First-principles data

Ru2Fe4CoNi5 [#107] was studied in PET-OMat-S (machine-learned potential), where its θD from the mean sound velocity equals 458.9 K.

Pb2SeS [P4/mmm] was studied in DFT-PBE, where its θD from the mean sound velocity equals 207.0 K.

cesium tetrachlorozincate [#11] was studied in PET-OMat-S (machine-learned potential), where its θD from the mean sound velocity equals 104.7 K.

Lu3GaO6 [#148] was studied in DFT-PBEsol, where its θD from the mean sound velocity equals 394.6 K.

RhCo [#187] was studied in DFT-PBEsol, where its θD from the mean sound velocity equals 488.9 K.

L10 CuNi [#123] was studied in DFT-PBEsol, where its θD from the mean sound velocity equals 423.8 K.

Ta2WCN2 [Amm2] was studied in DFT-PBE, where its θD from the mean sound velocity equals 527.0 K.

Within DFT-r2SCAN, SnSi [F-43m] is found to have a θD from the mean sound velocity of 335.3 K.

SnSiO4 [#5] was studied in SevenNet-l3i5+D3(BJ) (machine-learned potential), where its θD from the mean sound velocity equals 239.7 K.

Within DFT-PBEsol, RuPt2NiAl4 [Pmmm] is found to have a θD from the mean sound velocity of 355.4 K.

yttrium tantalate [#14] was studied in MACE-MPA-0 (machine-learned potential), where its θD from the mean sound velocity equals 492.3 K.

AlInN2 [P-4m2] was studied in DFT-PBEsol, where its θD from the mean sound velocity equals 535.8 K.